Computed values

optB86b-vdW gives VSi2C3 (space group Cmc21) (Cmc21 order with 33% unlike pairs) (remark: doubtful: it includes the strain energy of another functional's geometry) a ΔE relative to the Cmc21 ordered structure (44% unlike pairs) of -52.24 meV per atom.